Simulation summary

DFT-r2SCAN gives SmRu2Si2 [I4/mmm] an elastic constant C$_{11}$ of 283 GPa, an elastic constant C$_{12}$ of 123 GPa, an elastic constant C$_{13}$ of 89.4 GPa, an elastic constant C$_{33}$ of 214 GPa, an elastic constant C$_{44}$ of 81.6 GPa and an elastic constant C$_{66}$ of 126 GPa.
r2SCAN+rVV10 gives C9H7ClN2S2 [P21] a VB1–VB2 splitting of 0.00 eV.